1. Rh₃Cu [P4/mmm]: TPSS near-Fermi-level density of states (DOS, window half-width ≈ 0.2 eV) 1.037 states/eV per atom, average band velocity magnitude at EF 3.805 10⁵ m/s
2. Sr₂SSe [R3m]: r2SCAN-L volume per atom 29.1 Å³/atom
3. Mn3Co4Zn [R-3m]: GAM near-Fermi-level density of states (DOS, window half-width ≈ 0.2 eV) 1.058 states/eV per atom, spin polarisation of the electronic states near the Fermi level -56.70 %, highest spin magnetic moment among all atomic sites 3.278 Bohr magnetons
4. Cs₂BaSn₂Te₄ [C2/m]: r2SCAN electron effective mass m* 0.28 m0
5. Na₂In₂OSe₃ [C2], on the lattice of Na2Ga2OSe3: r2SCAN+D4 lowest zone-centre optic mode frequency (negative when imaginary) 59.68 cm^-1, relative permittivity εr (electronic contribution, averaged over directions) 5.106, mean long-wavelength refractive index 2.260
6. FeIr₅ [Cmmm]: r2SCAN near-Fermi-level density of states (DOS, window half-width ≈ 0.4 eV) 0.904 states/eV per atom, highest spin magnetic moment among all atomic sites 3.241 Bohr magnetons
7. Au₃Ag₂ [C2/m]: EAM (force field) (remark: without LO-TO splitting) top zone-centre optical mode 152 cm^-1
8. NaGeAs [R3m]: SCAN volume per atom 23.3 Å³/atom